First-principles data

[HSE] Pd₃As in I-4: calculated bandgap energy = 0.00 eV